Simulation summary

r2SCAN meta-GGA predicts that monoclinic AlHfVO₆ [P2/c, No. 13] has a V/N of 10 A^3/atom.

r2SCAN+U predicts that monoclinic RbCuCoO₂ [P2₁, No. 4] has a V/N of 19 A^3/atom.